Computed values

| formula | space group | case | functional | remark | result | expt. |
|---|---|---|---|---|---|---|
| LiAgIn2Se4 | I-4 | +2% biaxial strain in the (100) plane | AM05 | - | orientationally averaged effective hole mass (harmonic average) 0.327 mₑ | - |
| Pb2HfZrO6 | P4/mmm | on the lattice of Pb2HfTiO6 | r²SCAN | - | orientationally averaged effective hole mass (harmonic average) 0.446 mₑ | - |
| anatase TiO2 | I41/amd | +1.5% shear strain between [001] and [110] | vdW-DF-cx | doubtful | orientationally averaged effective hole mass (harmonic average) 1.415 mₑ | unstrained TiO2 (anatase, I41/amd): hole mass = 0.8 m_e (298 K) |
| BaSrSc2F10 | C2 | - | r²SCAN | doubtful | orientationally averaged effective hole mass (harmonic average) 8.843 mₑ | - |
| Cs2AgBr7 | I4/mmm | on the lattice of Rb2AgBr7 | LAK | - | orientationally averaged effective hole mass (harmonic average) 0.411 mₑ | - |
| C13H12N2O2 | P-1 | +2.4% biaxial strain in the (001) plane | r²SCAN+D3(BJ) | - | orientationally averaged effective hole mass (harmonic average) 4.546 mₑ; strain-induced change in total energy 0.340 meV/atom; mean in-plane stress σ∥ (positive = tensile) 0.362 GPa | - |
| In2Ga3Al3P8 | P3m1 | - | GGA-PBEsol | - | orientationally averaged effective hole mass (harmonic average) 0.318 mₑ | - |
| MgZrIrAl | F-43m | - | r²SCAN | - | orientationally averaged effective hole mass (harmonic average) 0.601 mₑ; Voigt–Reuss–Hill shear modulus 67.93 GPa; isotropic Young's modulus in the Voigt–Reuss–Hill (VRH) scheme 177.3 GPa; C11 200.1 GPa; C12 127.0 GPa | - |
| PbCdSSe | R-3m | - | r²SCAN | - | orientationally averaged effective hole mass (harmonic average) 0.457 mₑ | - |
| Ag3TlZrS4 | P-43m | +1% biaxial strain in the (001) plane | r²SCAN | - | orientationally averaged effective hole mass (harmonic average) 0.824 mₑ; strain-induced change in total energy 0.971 meV/atom; mean in-plane stress σ∥ (positive = tensile) 0.605 GPa | - |
| red lead (Pb3O4) | - | -1.2% uniaxial strain along [110] | r²SCAN | - | orientationally averaged effective hole mass (harmonic average) 1.114 mₑ; strain-induced change in total energy 0.726 meV/atom; uniaxial tensile stress (negative in compression) -0.828 GPa | - |
| β′-MoO3 | P21/c | at 4.5 GPa | GGA-PBEsol | - | orientationally averaged effective hole mass (harmonic average) 2.090 mₑ | - |
| CsSn2Br5 | I4/mcm | -1.5% uniaxial strain along [110] | GGA-PBEsol | doubtful | orientationally averaged effective hole mass (harmonic average) 1.574 mₑ | - |
| Al4NPAs2 | P-4m2 | - | GGA-PBEsol | - | orientationally averaged effective hole mass (harmonic average) 0.289 mₑ; Voigt–Reuss–Hill shear modulus 47.14 GPa; isotropic Young's modulus in the Voigt–Reuss–Hill (VRH) scheme 120.9 GPa; C11 171.9 GPa; C12 52.01 GPa | - |
| zincite (ZnO) | - | +2.4% biaxial strain in the (10-10) plane, other dimensions held | GGA-PBEsol | - | orientationally averaged effective hole mass (harmonic average) 0.391 mₑ; strain-induced change in total energy 10.80 meV/atom; mean in-plane stress σ∥ (positive = tensile) 7.031 GPa | unstrained ZnO (wurtzite, P63mc): hole mass = 0.59 m_e (single value) |
| Sc4AsP3S8Se8 | C2 | - | r²SCAN | - | orientationally averaged effective hole mass (harmonic average) 1.336 mₑ | - |